Relaxed structures from a DFT study of these cases:
- B on Si's site with added H near the interface of nitrided SiO2 on the polar faces of 4H-SiC
- B on Si's site near the interface of nitrided SiO2 on the polar faces of 4H-SiC

They can include metastable forms and reference structures, such as a clean host or a free molecule. Learned potentials proposed many of the starting structures, and made any amorphous part.

A periodic cell (BC83H3N13O62Si121, net moment 1 μB), relaxed in r2SCAN:
283
Lattice="11.0972 0 0 -0.4268 11.089 0 -0.4669 -0.38 26.8402" pbc="T T T"
C 7.983 0.702 0.543
C 2.023 2.059 0.716
C 3.283 7.287 0.694
C 0.204 7.947 0.686
C 10.126 2.94 0.799
C 6.337 6.515 0.757
N 5.001 1.377 0.924
C 1.212 5.058 0.866
N 8.371 8.784 0.888
N 5.402 9.565 0.866
N 2.446 10.249 0.941
N 10.539 10.97 0.898
N 7.091 3.608 0.974
N 4.19 4.284 0.975
N 9.246 5.823 1.008
Si 9.725 1.135 1.308
Si 5.023 7.851 1.281
Si 1.99 8.549 1.331
Si 10.042 9.287 1.296
Si 7.1 10.006 1.254
Si 1.573 0.323 1.36
Si 6.677 1.902 1.351
Si 3.754 2.588 1.363
Si 0.76 3.332 1.427
Si 8.773 4.135 1.433
Si 5.838 4.777 1.439
Si 2.941 5.514 1.429
Si 8.045 7.075 1.406
Si 4.135 10.757 1.361
Si -0.162 6.249 1.467
C 1.574 0.377 3.249
C 9.678 1.133 3.213
C 6.705 1.856 3.244
C 4.989 7.771 3.2
C 1.989 8.495 3.229
C 10.121 9.237 3.211
C 7.125 10.027 3.185
C 4.139 10.732 3.247
C 3.709 2.591 3.259
C 0.742 3.334 3.294
C 8.827 4.087 3.301
C 5.852 4.827 3.306
C 2.879 5.562 3.297
C -0.123 6.285 3.319
C 7.977 7.055 3.281
Si 8.833 10.486 3.845
Si 6.273 0.139 3.877
Si 3.285 0.869 3.888
Si 0.295 1.605 3.882
Si 8.402 2.352 3.89
Si 5.421 3.088 3.901
Si 2.45 3.828 3.916
Si 10.543 4.56 3.925
Si 7.553 5.326 3.926
Si 4.578 6.061 3.91
Si 1.587 6.785 3.91
Si 9.687 7.535 3.908
Si 6.695 8.295 3.86
Si 3.707 9.005 3.862
Si 0.718 9.736 3.87
C 6.272 0.137 5.78
C 3.288 0.874 5.78
C 0.294 1.608 5.772
C 8.406 2.35 5.785
C 5.425 3.092 5.792
C 2.443 3.833 5.802
C 10.545 4.566 5.806
C 7.554 5.321 5.809
C 4.574 6.061 5.8
C 1.584 6.789 5.802
C 9.686 7.531 5.796
C 6.691 8.279 5.769
C 3.708 9.004 5.771
C 0.723 9.735 5.765
C 8.832 10.479 5.754
Si 1.579 0.372 6.381
Si 9.686 1.111 6.392
Si 6.7 1.859 6.415
Si 3.72 2.597 6.415
Si 0.732 3.332 6.41
Si 8.831 4.081 6.411
Si 5.847 4.822 6.426
Si 2.868 5.561 6.426
Si -0.128 6.299 6.419
Si 7.975 7.048 6.42
Si 4.99 7.783 6.417
Si 2.004 8.515 6.417
Si 10.114 9.255 6.404
Si 7.123 9.995 6.402
Si 4.137 10.73 6.409
C 1.582 0.371 8.25
C 9.686 1.108 8.275
C 6.699 1.864 8.307
C 3.723 2.601 8.299
C 0.732 3.332 8.293
C 8.828 4.085 8.289
C 5.844 4.819 8.318
C 2.867 5.56 8.312
C -0.13 6.3 8.303
C 7.978 7.045 8.314
C 4.987 7.779 8.308
C 2.002 8.516 8.313
C 10.116 9.256 8.296
C 7.119 9.99 8.296
C 4.133 10.731 8.308
Si -0.109 -0.109 8.909
Si 7.977 0.624 8.918
Si 4.991 1.367 8.946
Si 2.021 2.076 8.896
Si 10.1 2.841 8.881
Si 7.131 3.592 8.941
Si 1.157 5.073 8.919
Si 9.264 5.804 8.938
Si 6.266 6.549 8.946
Si 0.292 8.021 8.947
Si 8.411 8.775 8.938
Si 5.408 9.498 8.948
Si 2.419 10.245 8.944
Si 4.138 4.322 8.957
Si 3.281 7.288 8.956
C 10.096 2.836 10.746
C 0.007 -0.072 10.815
C 7.989 0.622 10.809
C 4.995 1.372 10.846
C 2.002 1.955 10.78
C 7.146 3.598 10.841
C 1.16 5.051 10.805
C 9.27 5.802 10.839
C 6.268 6.55 10.843
C 8.426 8.797 10.835
C 4.13 4.311 10.864
C 3.262 7.302 10.857
C 0.282 8.01 10.85
C 5.38 9.5 10.851
C 2.326 10.325 10.867
B 1.584 0.383 11.076
Si 0.738 3.267 11.25
Si 9.724 1.108 11.364
Si 6.708 1.87 11.445
Si 7.993 7.056 11.441
Si 7.104 9.997 11.45
Si 3.676 2.562 11.485
Si 8.873 4.07 11.457
Si 5.859 4.817 11.481
Si 2.85 5.558 11.482
Si -0.121 6.278 11.488
Si 4.973 7.763 11.494
Si 1.96 8.549 11.491
Si 10.162 9.305 11.468
Si 4.082 10.753 11.477
C 0.744 3.238 13.053
C 9.7 1.104 13.262
C 6.711 1.88 13.315
C 8.002 7.056 13.306
C 7.102 9.996 13.338
C 3.7 2.61 13.415
C 8.931 4.056 13.394
C 5.912 4.83 13.392
C 2.849 5.532 13.387
C -0.118 6.272 13.418
C 4.968 7.729 13.418
C 1.969 8.492 13.382
C 10.132 9.304 13.387
C 4.125 10.726 13.379
Si 0.354 1.545 13.582
C 1.608 0.369 13.809
Si 8.44 2.348 13.917
Si 2.297 3.807 13.929
Si 7.662 5.332 13.937
Si 3.68 8.989 13.946
Si 8.801 10.504 13.928
Si 6.261 0.157 13.954
Si 5.449 3.125 14.001
Si -0.347 4.457 13.956
Si 4.562 5.971 14.045
Si 9.682 7.584 13.958
Si 6.695 8.258 13.974
Si 3.33 0.892 14.097
Si 1.578 6.737 14.08
Si 0.726 9.719 14.14
C 0.982 3.995 15.305
H 6.71 8.258 15.455
O 8.473 2.16 15.552
O 7.918 5.468 15.556
O 3.489 8.924 15.572
O 8.592 10.713 15.565
N 6.353 0.412 15.699
O 3.713 0.987 15.705
O 4.543 5.668 15.685
N 9.509 7.772 15.675
N 5.44 3.115 15.764
N 1.626 6.776 15.865
N 0.747 9.376 15.877
Si 7.978 0.734 16.191
Si 5.136 1.48 16.329
H 0.892 3.588 16.31
Si 2.147 8.4 16.325
Si 8.95 6.341 16.45
Si 5.021 4.5 16.732
Si -0.614 8.746 16.734
O 10.295 5.446 16.755
Si 0.597 6.216 17.178
O 6.11 5.189 17.726
O 7.969 0.855 17.771
O 3.918 3.917 17.816
O 8.178 6.831 17.753
O 0.029 7.646 17.752
O 2.633 8.342 17.845
O 4.999 1.546 17.948
O 9.758 9.665 17.854
Si 6.849 6.372 18.537
O 1.153 5.618 18.609
O 5.91 7.68 18.709
O 0.268 0.652 18.832
Si 4.017 2.586 18.751
O 2.544 1.946 18.921
Si 10.007 10.464 19.232
Si 7.629 0.384 19.274
O 6.027 10.348 19.317
O 2.042 10.384 19.312
Si 2.468 8.826 19.363
Si 1.729 0.717 19.539
O 9 -0.25 19.81
Si 5.521 8.854 19.756
O 7.429 5.824 19.935
Si 0.678 6.354 20.02
O 3.935 8.809 20.035
O 7.408 1.737 20.128
O 10.135 6.211 20.114
O 1.433 7.811 20.102
O 4.596 2.825 20.232
O -0.375 9.805 20.57
Si 8.797 5.523 20.749
O 8.915 3.895 20.856
O 1.457 0.845 21.148
O 6.235 8.46 21.145
Si 7.909 2.711 21.335
O 1.181 5.631 21.39
Si 5.116 2.62 21.744
Si 0.222 10.679 21.824
O 6.538 3.386 21.898
O 5.428 1.074 22.148
O 8.566 6.135 22.218
O 7.609 10.423 22.172
O 8.639 1.842 22.495
Si 6.611 9.208 22.51
O 10.539 0.081 22.759
O 3.981 3.119 22.765
O 1.261 9.907 22.8
Si 8.98 0.339 23
Si 1.287 5.775 22.992
O 5.311 9.812 23.25
O 2.342 6.917 23.437
Si 5.278 0.24 23.529
Si 7.724 6.605 23.493
O 7.33 8.158 23.459
O 1.825 4.371 23.556
O 6.391 5.699 23.666
O -0.104 6.127 23.728
O 3.719 0.225 23.874
Si 3.179 3.662 24.046
Si 2.035 10.357 24.159
O 8.637 0.023 24.57
O 4.584 7.316 24.69
O 6.144 0.87 24.768
O 4.193 4.681 24.789
Si 5.292 5.861 24.83
O 8.63 6.527 24.809
Si 2.986 7.519 24.785
O 2.568 9.054 24.929
O 1.503 0.129 25.126
O 2.645 2.532 25.074
Si 10.123 6.05 25.091
O -0.058 2.156 25.208
O 8.265 2.374 25.349
Si 7.603 0.868 25.508
O 9.985 4.468 25.461
Si 1.419 1.65 25.681
Si 9.732 2.912 25.821
O 2.522 6.698 26.117
O -0.292 7.145 26.116
O 6.128 5.865 26.207
H 0.791 4.685 26.616

A periodic cell (BC83H3N13O62Si121, charge +1), relaxed in r2SCAN:
283
Lattice="11.0972 0 0 -0.4268 11.089 0 -0.4669 -0.38 26.8402" pbc="T T T"
C 7.983 0.711 0.551
C 2.022 2.068 0.727
C 3.282 7.297 0.703
C 0.204 7.957 0.696
C 10.126 2.95 0.808
C 6.337 6.525 0.767
N 5.001 1.388 0.935
C 1.211 5.068 0.877
N 8.37 8.795 0.899
N 5.401 9.576 0.877
N 10.539 10.98 0.911
N 7.091 3.619 0.986
N 4.189 4.295 0.987
N 9.246 5.833 1.021
N 2.445 10.26 0.953
Si 9.724 1.145 1.315
Si 5.023 7.862 1.286
Si 1.989 8.56 1.337
Si 10.041 9.298 1.303
Si 7.1 10.018 1.259
Si 1.572 0.334 1.368
Si 6.677 1.912 1.357
Si 3.752 2.599 1.37
Si 0.76 3.342 1.435
Si 8.773 4.145 1.44
Si 5.838 4.787 1.447
Si 2.94 5.525 1.437
Si 8.045 7.085 1.413
Si 4.134 10.768 1.367
Si -0.162 6.259 1.475
C 9.678 1.145 3.224
C 4.988 7.782 3.208
C 1.987 8.507 3.239
C 10.12 9.249 3.223
C 7.124 10.039 3.195
C 1.572 0.39 3.261
C 6.704 1.867 3.254
C 3.707 2.603 3.271
C 0.741 3.345 3.306
C 8.827 4.098 3.313
C 5.851 4.838 3.318
C 2.877 5.573 3.309
C -0.124 6.297 3.331
C 7.976 7.066 3.292
C 4.137 10.744 3.257
Si 6.271 0.15 3.882
Si 3.283 0.881 3.895
Si 0.293 1.617 3.89
Si 8.401 2.363 3.897
Si 5.419 3.099 3.908
Si 2.448 3.839 3.923
Si 10.542 4.571 3.933
Si 7.553 5.337 3.932
Si 4.577 6.073 3.915
Si 1.586 6.797 3.916
Si 9.686 7.547 3.914
Si 6.694 8.307 3.863
Si 3.705 9.017 3.866
Si 0.717 9.75 3.877
Si 8.832 10.499 3.852
C 6.269 0.148 5.788
C 3.285 0.886 5.793
C 0.292 1.622 5.788
C 8.404 2.362 5.797
C 5.42 3.104 5.804
C 2.44 3.845 5.816
C 10.544 4.579 5.82
C 7.553 5.332 5.821
C 4.571 6.073 5.81
C 1.582 6.802 5.813
C 9.686 7.544 5.808
C 6.69 8.291 5.776
C 3.706 9.016 5.778
C 0.721 9.751 5.779
C 8.83 10.494 5.767
Si 1.578 0.388 6.392
Si 9.684 1.126 6.401
Si 6.697 1.87 6.416
Si 3.715 2.608 6.423
Si 0.73 3.345 6.418
Si 8.83 4.091 6.419
Si 5.844 4.834 6.427
Si 2.865 5.574 6.43
Si -0.129 6.312 6.424
Si 7.973 7.061 6.42
Si 4.989 7.797 6.417
Si 2.003 8.53 6.418
Si 10.112 9.27 6.407
Si 7.12 10.008 6.404
Si 4.134 10.741 6.411
C 1.58 0.391 8.272
C 9.686 1.127 8.297
C 6.695 1.875 8.312
C 3.714 2.612 8.319
C 0.73 3.348 8.313
C 8.829 4.094 8.307
C 5.84 4.832 8.323
C 2.862 5.574 8.326
C -0.13 6.313 8.317
C 7.974 7.059 8.32
C 4.985 7.793 8.314
C 2 8.533 8.32
C 10.113 9.272 8.304
C 7.117 10.004 8.304
C 4.13 10.742 8.316
Si -0.112 -0.096 8.916
Si 7.973 0.637 8.919
Si 4.988 1.377 8.945
Si 2.01 2.098 8.919
Si 10.108 2.858 8.902
Si 7.124 3.603 8.936
Si 1.154 5.083 8.93
Si 9.258 5.821 8.935
Si 6.263 6.562 8.944
Si 0.291 8.04 8.943
Si 8.408 8.789 8.939
Si 5.406 9.511 8.949
Si 2.417 10.26 8.949
Si 4.137 4.335 8.956
Si 3.279 7.306 8.952
C 0.001 -0.057 10.828
C 7.982 0.635 10.813
C 4.993 1.378 10.85
C 1.983 1.987 10.835
C 10.112 2.857 10.794
C 7.134 3.606 10.838
C 1.156 5.069 10.837
C 9.263 5.818 10.841
C 6.263 6.562 10.846
C 0.28 8.034 10.848
C 8.422 8.81 10.842
C 4.127 4.324 10.869
C 3.261 7.323 10.858
C 5.377 9.513 10.858
C 2.32 10.343 10.879
B 1.576 0.395 11.093
Si 0.74 3.314 11.33
Si 9.712 1.115 11.361
Si 6.704 1.879 11.444
Si 8.85 4.086 11.432
Si 7.984 7.073 11.439
Si 3.687 2.569 11.473
Si 5.855 4.831 11.477
Si 2.859 5.586 11.464
Si -0.131 6.314 11.464
Si 4.972 7.777 11.494
Si 1.957 8.564 11.493
Si 10.155 9.318 11.471
Si 7.1 10.008 11.453
Si 4.08 10.761 11.483
C 0.732 3.201 13.221
C 9.681 1.095 13.261
C 6.713 1.884 13.318
C 7.991 7.066 13.308
C 7.096 10.001 13.345
C 3.725 2.596 13.409
C 8.887 4.061 13.366
C 5.904 4.838 13.393
C 2.858 5.558 13.373
C -0.129 6.313 13.392
C 4.965 7.738 13.422
C 1.967 8.484 13.387
C 10.127 9.314 13.396
C 4.127 10.727 13.389
Si 0.338 1.44 13.544
C 1.624 0.341 13.835
Si 8.433 2.345 13.921
Si 2.429 3.839 13.851
Si 10.605 4.572 13.861
Si 7.636 5.351 13.936
Si 8.787 10.499 13.941
Si 6.262 0.161 13.967
Si 5.471 3.131 14.015
Si 9.658 7.608 13.964
Si 6.686 8.268 13.983
Si 3.677 8.99 13.955
Si 3.34 0.88 14.113
Si 4.576 5.99 14.055
Si 1.574 6.74 14.088
Si 0.726 9.696 14.16
C 0.846 3.74 14.831
O 7.937 5.446 15.546
H 6.706 8.262 15.464
O 8.484 2.168 15.552
H 0.631 2.958 15.562
O 3.485 8.914 15.579
O 8.593 10.72 15.573
N 6.359 0.424 15.706
O 3.718 1.003 15.714
O 4.536 5.667 15.685
N 9.505 7.754 15.679
N 5.447 3.124 15.768
N 1.635 6.738 15.863
N 0.746 9.341 15.887
Si 7.983 0.743 16.207
Si 5.145 1.49 16.344
Si 2.15 8.371 16.333
Si 8.985 6.3 16.446
Si 5.025 4.506 16.747
O 10.354 5.396 16.67
Si -0.621 8.725 16.748
Si 0.61 6.196 17.191
O 6.119 5.199 17.723
O 7.977 0.873 17.78
O 3.919 3.917 17.817
O 8.239 6.753 17.771
O 0.008 7.606 17.751
O 2.625 8.293 17.849
O 9.761 9.648 17.862
O 5.015 1.559 17.957
Si 6.88 6.363 18.549
O 1.151 5.596 18.617
O 5.972 7.696 18.688
O 0.284 0.63 18.825
Si 4.02 2.587 18.766
O 2.557 1.925 18.91
Si 10.015 10.454 19.242
Si 7.636 0.39 19.285
O 2.056 10.36 19.296
O 6.033 10.354 19.306
Si 2.481 8.803 19.367
Si 1.745 0.695 19.536
Si 5.548 8.853 19.746
O 9.007 -0.253 19.806
O 7.431 5.82 19.955
Si 0.682 6.337 20.04
O 3.958 8.781 20.008
O 7.412 1.737 20.139
O 10.141 6.199 20.123
O 1.439 7.794 20.102
O 4.593 2.836 20.242
O -0.367 9.797 20.577
Si 8.802 5.515 20.769
O 8.92 3.888 20.864
O 1.478 0.825 21.142
O 6.254 8.467 21.137
Si 7.91 2.711 21.35
O 1.188 5.621 21.406
Si 5.115 2.628 21.759
Si 0.23 10.675 21.832
O 6.539 3.392 21.903
O 5.426 1.081 22.153
O 8.574 6.128 22.235
O 7.62 10.426 22.176
O 8.638 1.844 22.511
Si 6.62 9.212 22.509
O 10.547 0.093 22.755
O 3.981 3.129 22.776
O 1.263 9.903 22.814
Si 8.987 0.341 23.01
Si 1.291 5.776 23.011
O 5.314 9.814 23.24
O 2.348 6.919 23.447
Si 5.28 0.239 23.532
Si 7.727 6.607 23.505
O 7.333 8.159 23.458
O 1.825 4.373 23.581
O 6.394 5.702 23.678
O -0.101 6.135 23.74
O 3.722 0.223 23.882
Si 3.183 3.667 24.064
Si 2.037 10.358 24.173
O 8.646 0.025 24.58
O 4.587 7.32 24.706
O 6.15 0.866 24.77
O 4.199 4.683 24.806
Si 5.296 5.865 24.842
O 8.632 6.538 24.822
Si 2.989 7.522 24.796
O 2.568 9.056 24.945
O 1.505 0.134 25.137
O 2.653 2.532 25.089
Si 10.125 6.059 25.102
O -0.056 2.164 25.218
O 8.266 2.379 25.357
Si 7.607 0.872 25.511
O 9.984 4.477 25.473
Si 1.42 1.656 25.69
Si 9.732 2.919 25.827
O 2.522 6.701 26.128
O -0.291 7.153 26.128
O 6.134 5.871 26.22
H 0.79 4.694 26.627

A periodic cell (BC83H3N13O62Si121, charge -3), relaxed in r2SCAN:
283
Lattice="11.0972 0 0 -0.4268 11.089 0 -0.4669 -0.38 26.8402" pbc="T T T"
C 7.983 0.693 0.544
C 2.013 2.057 0.722
C 3.284 7.287 0.707
C 0.201 7.944 0.701
C 10.117 2.944 0.804
C 6.335 6.516 0.77
N 4.994 1.387 0.914
C 1.212 5.051 0.868
N 8.361 8.791 0.897
N 5.393 9.557 0.857
N 2.443 10.247 0.942
N 10.537 10.964 0.903
N 7.078 3.603 0.972
N 4.183 4.287 0.978
N 9.246 5.821 1.004
Si 9.716 1.144 1.315
Si 5.019 7.854 1.29
Si 1.991 8.546 1.346
Si 10.036 9.285 1.31
Si 7.08 10.022 1.269
Si 1.566 0.319 1.379
Si 6.68 1.883 1.372
Si 3.749 2.587 1.369
Si 0.749 3.332 1.434
Si 5.837 4.778 1.447
Si 2.935 5.52 1.44
Si 8.046 7.079 1.417
Si 4.148 10.762 1.38
Si 8.767 4.123 1.451
Si -0.162 6.24 1.484
C 9.676 1.129 3.222
C 4.989 7.775 3.209
C 1.989 8.496 3.238
C 10.122 9.233 3.215
C 7.126 10.031 3.196
C 1.574 0.379 3.256
C 6.703 1.859 3.257
C 3.708 2.59 3.262
C 0.741 3.331 3.301
C 8.827 4.085 3.313
C 5.851 4.83 3.309
C 2.874 5.564 3.305
C -0.127 6.288 3.331
C 7.97 7.053 3.285
C 4.14 10.733 3.26
Si 6.274 0.142 3.867
Si 3.287 0.866 3.89
Si 0.297 1.595 3.887
Si 8.402 2.353 3.882
Si 5.427 3.091 3.906
Si 2.455 3.827 3.919
Si 10.541 4.563 3.922
Si 7.556 5.325 3.923
Si 4.582 6.061 3.907
Si 1.585 6.788 3.903
Si 9.682 7.538 3.909
Si 6.706 8.299 3.866
Si 3.705 9.012 3.865
Si 0.72 9.74 3.875
Si 8.841 10.48 3.855
C 6.289 0.136 5.786
C 3.303 0.874 5.789
C 0.313 1.608 5.782
C 8.427 2.347 5.789
C 5.442 3.092 5.799
C 2.459 3.834 5.806
C 10.563 4.566 5.81
C 7.568 5.323 5.811
C 4.591 6.064 5.8
C 1.599 6.791 5.804
C 9.699 7.536 5.801
C 6.707 8.282 5.778
C 3.723 9.003 5.78
C 0.738 9.734 5.776
C 8.85 10.48 5.764
Si 1.593 0.37 6.395
Si 9.706 1.108 6.4
Si 6.72 1.856 6.415
Si 3.735 2.597 6.419
Si 0.748 3.33 6.415
Si 8.844 4.08 6.407
Si 5.861 4.823 6.424
Si 2.885 5.564 6.418
Si -0.117 6.302 6.412
Si 7.989 7.05 6.421
Si 5.006 7.785 6.419
Si 2.017 8.516 6.425
Si 10.128 9.26 6.417
Si 7.141 9.998 6.408
Si 4.151 10.73 6.414
C 1.591 0.365 8.266
C 9.702 1.103 8.287
C 6.714 1.861 8.314
C 3.734 2.601 8.304
C 0.746 3.332 8.302
C 8.835 4.088 8.287
C 5.851 4.822 8.32
C 2.883 5.565 8.304
C -0.125 6.307 8.296
C 7.986 7.047 8.321
C 4.997 7.781 8.319
C 2.01 8.517 8.329
C 10.128 9.264 8.317
C 7.131 9.996 8.311
C 4.141 10.729 8.318
Si 7.999 0.629 8.941
Si 5.003 1.365 8.945
Si 2.036 2.058 8.915
Si 10.103 2.837 8.876
Si 7.137 3.592 8.937
Si 1.169 5.088 8.899
Si 9.274 5.805 8.935
Si 6.276 6.55 8.948
Si 8.422 8.778 8.945
Si -0.09 -0.1 8.959
Si 4.144 4.324 8.954
Si 3.289 7.287 8.963
Si 0.298 8.024 8.957
Si 5.42 9.502 8.953
Si 2.421 10.25 8.976
C 10.092 2.838 10.729
C 8.015 0.633 10.84
C 5.002 1.368 10.842
C 2.019 1.953 10.781
C 7.141 3.599 10.837
C 1.17 5.085 10.763
C 9.275 5.803 10.841
C 6.275 6.55 10.85
C 8.428 8.796 10.844
C 0.012 -0.065 10.867
C 4.133 4.318 10.867
C 3.272 7.291 10.873
C 0.282 8.014 10.868
C 5.398 9.498 10.858
C 2.342 10.313 10.891
Si 0.753 3.285 11.16
B 1.597 0.386 11.348
Si 9.767 1.132 11.438
Si 6.712 1.869 11.442
Si 8.874 4.062 11.441
Si 8 7.058 11.439
Si 3.671 2.563 11.464
Si 5.86 4.818 11.477
Si 2.84 5.549 11.491
Si -0.11 6.271 11.489
Si 4.981 7.763 11.493
Si 1.973 8.547 11.49
Si 10.158 9.319 11.475
Si 7.118 10.008 11.455
Si 4.092 10.741 11.464
C 0.747 3.326 12.886
C 9.739 1.172 13.343
C 6.692 1.885 13.318
C 8.005 7.062 13.311
C 3.692 2.608 13.382
C 8.909 4.053 13.367
C 5.907 4.833 13.401
C 2.83 5.508 13.438
C 4.973 7.727 13.426
C 1.968 8.496 13.388
C 10.122 9.318 13.397
C 7.116 10.013 13.351
C 4.135 10.717 13.364
C 1.595 0.419 13.51
C -0.123 6.253 13.451
Si 6.253 0.161 13.94
Si 0.394 1.812 13.888
Si 8.421 2.357 13.92
Si 2.222 3.735 13.902
Si -0.361 4.375 13.905
Si 7.667 5.331 13.922
Si 3.684 8.992 13.932
Si 8.818 10.558 13.943
Si 3.305 0.881 14.003
Si 5.42 3.124 13.981
Si 9.689 7.591 13.95
Si 6.705 8.268 13.972
Si 4.556 5.969 14.053
Si 1.57 6.74 14.075
Si 0.729 9.788 14.061
C 0.742 3.308 15.205
H 6.721 8.258 15.457
O 3.645 0.972 15.644
O 8.394 2.195 15.571
O 7.947 5.457 15.55
O 3.499 8.935 15.568
O 8.56 10.736 15.592
N 6.307 0.408 15.698
O 4.562 5.692 15.709
N 9.517 7.776 15.677
N 5.384 3.106 15.758
N 0.742 9.434 15.838
N 1.631 6.797 15.875
Si 7.929 0.756 16.183
Si 5.061 1.464 16.285
H 0.728 3.295 16.296
Si 2.134 8.443 16.288
Si 8.987 6.327 16.429
Si 5.015 4.495 16.723
O 10.349 5.448 16.738
Si -0.611 8.777 16.699
Si 0.61 6.263 17.181
O 6.121 5.167 17.727
O 0.028 7.688 17.746
O 7.927 0.87 17.771
O 3.92 3.937 17.837
O 8.22 6.781 17.756
O 2.594 8.421 17.826
O 9.755 9.682 17.84
O 4.918 1.52 17.915
Si 6.872 6.352 18.517
O 1.157 5.662 18.619
Si 4.001 2.589 18.743
O 5.949 7.677 18.692
O 0.278 0.654 18.821
O 2.515 1.99 18.956
Si 10.007 10.473 19.216
Si 7.622 0.391 19.268
O 6.03 10.343 19.323
Si 2.466 8.856 19.355
O 2.074 10.426 19.379
Si 1.719 0.745 19.561
Si 5.534 8.841 19.741
O 9.003 -0.23 19.795
O 7.426 5.82 19.936
Si 0.673 6.386 20.026
O 3.945 8.784 19.999
O 7.401 1.74 20.129
O 10.128 6.226 20.119
O 1.43 7.845 20.102
O 4.612 2.801 20.219
O -0.379 9.819 20.56
Si 8.793 5.527 20.754
O 8.913 3.896 20.858
O 6.228 8.45 21.14
O 1.408 0.881 21.16
Si 7.903 2.711 21.338
O 1.17 5.663 21.393
Si 5.113 2.614 21.742
Si 0.204 10.689 21.828
O 6.532 3.392 21.892
O 5.441 1.076 22.15
O 8.555 6.135 22.219
O 7.598 10.42 22.154
O 8.634 1.834 22.486
Si 6.603 9.205 22.506
O 3.966 3.115 22.745
O 10.514 0.061 22.761
O 1.262 9.925 22.785
Si 8.957 0.331 23.011
Si 1.268 5.789 23.004
O 5.304 9.814 23.237
O 2.31 6.938 23.441
O 7.33 8.156 23.447
Si 5.285 0.245 23.54
O 1.823 4.377 23.527
Si 7.718 6.599 23.505
O 6.385 5.697 23.663
O -0.127 6.119 23.731
O 3.719 0.239 23.848
Si 3.165 3.658 24.039
Si 2.036 10.374 24.155
O 8.608 -0.001 24.563
O 4.571 7.31 24.629
O 6.152 0.868 24.766
O 4.188 4.676 24.761
Si 5.281 5.863 24.832
O 8.626 6.527 24.81
Si 2.98 7.527 24.789
O 2.585 9.071 24.902
O 2.621 2.53 25.05
O 1.498 0.141 25.106
Si 10.115 6.04 25.119
O -0.07 2.145 25.195
O 8.273 2.356 25.332
O 9.972 4.453 25.438
Si 7.607 0.857 25.546
Si 1.403 1.653 25.704
Si 9.729 2.9 25.844
O 2.526 6.712 26.112
O -0.296 7.141 26.115
O 6.104 5.885 26.202
H 0.793 4.681 26.618
